First-principles data

PET-OMAD-S (machine-learned potential) run on Cu2C2N2SeS (No. 6), superlattice with 3/3 periodicity finished: energy of formation = 0.22 eV/atom